Simulation summary

| compound | case | theory | remark | onset energy of the oxygen K-edge NEXAFS spectrum at the 0.25 Mb level [eV] | O K-edge absorption centroid position in the 528–548 eV window [eV] | position of the 1st of 2 absorption peaks at the O K edge [eV] | O K-edge XAS peak position (peak 2 of 2) [eV] |
|---|---|---|---|---|---|---|---|
| amorphous InGaZnO<sub>4</sub> with a low mass density of 5.24 g cm⁻³ | O atom (neighbours Zn at 1.85 Å (which has 3 O), Ga at 1.88 Å (4 O), Zn at 2.00 Å (4 O), Zn at 2.09 Å (4 O)), defect-free quenched model 5 in its rearranged, lower-energy state, convolved with a 1 eV broadening function, energy axis calibrated on the observed ZnO peak | r²SCAN with half a core hole | such values missed their lab check; a learned potential made the glass | 532.84 | 539.42 | 536.6 | 546.9 |